Computed values

Crystal; Space group; Case; Method; Remark; Result
α-Al2O3; R-3c; interstitial Mg, charge +2, no free-carrier scattering, 1e20 defects/cm³; r2SCAN + T-matrix and Boltzmann transport; "this method missed its lab check on dopants that give free carriers; the defect's scattering is probably a little low"; "avg. phonon-defect relaxation rate 1/τ_def (f = 2 THz) 0.69 ns⁻¹; avg. phonon-defect relaxation rate 1/τ_def (f = 3 THz) 3.6 ns⁻¹; avg. phonon-defect relaxation rate 1/τ_def (f = 4 THz) 12 ns⁻¹; avg. phonon-defect relaxation rate 1/τ_def (f = 6 THz) 110 ns⁻¹; avg. phonon-defect relaxation rate 1/τ_def (f = 8 THz) 180 ns⁻¹; avg. phonon-defect relaxation rate 1/τ_def (f = 12 THz) 190 ns⁻¹"
bixbyite indium sesquioxide; -; Sn-on-In substitution, In(S6) site, q = +1, without phonon-carrier scattering, n_def = 1e20 cm⁻³; PBEsol (partly with r2SCAN force constants) + T-matrix and Boltzmann transport; "the same calculation in r2SCAN missed its lab check on dopants that give free carriers; the defect's scattering is probably a little low"; "avg. phonon-defect relaxation rate 1/τ_def (f = 0.5 THz) 0.0021 ns⁻¹; avg. phonon-defect relaxation rate 1/τ_def (f = 1 THz) 0.031 ns⁻¹; avg. phonon-defect relaxation rate 1/τ_def (f = 1.5 THz) 0.16 ns⁻¹; avg. phonon-defect relaxation rate 1/τ_def (f = 2 THz) 0.51 ns⁻¹; avg. phonon-defect relaxation rate 1/τ_def (f = 3 THz) 6.4 ns⁻¹; avg. phonon-defect relaxation rate 1/τ_def (f = 4 THz) 10 ns⁻¹"
cubic aluminium arsenide; -; Sb-on-Al substitution, neutral defects at 1e20 cm⁻³; PBEsol (partly with r2SCAN force constants) + T-matrix and Boltzmann transport; "the same calculation in r2SCAN missed its lab check; from a small supercell, whose images affect the defect strongly"; "avg. phonon-defect relaxation rate 1/τ_def (f = 0.5 THz) 0.35 ns⁻¹; avg. phonon-defect relaxation rate 1/τ_def (f = 1 THz) 18 ns⁻¹; avg. phonon-defect relaxation rate 1/τ_def (f = 1.5 THz) 160 ns⁻¹; avg. phonon-defect relaxation rate 1/τ_def (f = 2 THz) 110 ns⁻¹; avg. phonon-defect relaxation rate 1/τ_def (f = 3 THz) 65 ns⁻¹; avg. phonon-defect relaxation rate 1/τ_def (f = 4 THz) 52 ns⁻¹"
wurtzite gallium mononitride; P63mc; Bi-on-Ga substitution, neutral defects at 1e20 cm⁻³; PBEsol (partly with r2SCAN force constants) + T-matrix and Boltzmann transport; the same calculation in r2SCAN missed its lab check; "avg. phonon-defect relaxation rate 1/τ_def (f = 1 THz) 0.84 ns⁻¹; avg. phonon-defect relaxation rate 1/τ_def (f = 1.5 THz) 11 ns⁻¹; avg. phonon-defect relaxation rate 1/τ_def (f = 2 THz) 300 ns⁻¹; avg. phonon-defect relaxation rate 1/τ_def (f = 3 THz) 73 ns⁻¹; avg. phonon-defect relaxation rate 1/τ_def (f = 4 THz) 53 ns⁻¹; avg. phonon-defect relaxation rate 1/τ_def (f = 6 THz) 49 ns⁻¹"